WC run on Fe3Co2 (I4/mmm) (remark: doubtful: it includes the strain energy of another functional's geometry) finished: formation energy = 0.0 eV per atom
PBEsol run on CuAsSe4 (C2/c) finished: formation energy = 0.1 eV per atom
HSE06 run on La6Al2NO (Fm-3m) (remark: doubtful: it includes the strain energy of another functional's geometry) finished: formation energy = -1.2 eV per atom
HSE06 run on CrIr7 (Fm-3m), -1.5% biaxial strain in the (111) plane finished: calculated band gap = 0.0 eV